First-principles data

Crystal  Space group  System  Theory  Remark  Result
Zn$_{2}$SSe  P-4m2, tetragonal  -  GW (G0W0 from PBE)  -  calculated band gap E$_{g}$ 2.53 eV
MoIrSe2Te2  P2/m  -  DFT (LDA)  doubtful: it includes the strain energy of another functional's geometry  formation enthalpy -0.23 eV atom⁻¹
GaAlSb$_{2}$  Cm, monoclinic  -  DFT-r2SCAN  -  total energy with respect to the Cm configuration with 56% unlike-atom pairs -0.220 meV/atom
Ti$_{2}$Nb$_{2}$CoRu$_{3}$  Fmmm, orthorhombic  -  DFT-PBEsol  doubtful  lattice constant a 6.140 Å; length of lattice vector b 8.652 Å; c 8.727 Å; density 9.223 g/cm³; ⟨d$_{NN}$⟩ 2.652 Å; shortest Nb–X distance (X in the first shell) 2.652 Å
In$_{5}$AlN$_{6}$  P3m1, trigonal  -  DFT-HSE06  -  calculated smallest direct gap 1.055 eV
H$_{3}$TeCCl$_{3}$  P2$_{1}$/c, monoclinic  +2% uniaxial strain along [010]  rev-vdW-DF2  -  strain energy E$_{s}$ 0.086 meV/atom; σ (uniaxial, tension positive) 0.172 GPa
Pb$_{3}$ZrSn$_{2}$O$_{9}$  Pmm2, orthorhombic  +0.5% biaxial strain in the (001) plane  DFT-r2SCAN  -  d$_{max}$ from O to its first coordination shell 2.180 Å; strain perpendicular to the (001) plane -0.424 %
polar orthorhombic ZrO$_{2}$  -  -3% biaxial strain in the (001) plane  DFT-PBEsol  -  electron effective mass m* 1.05 m₀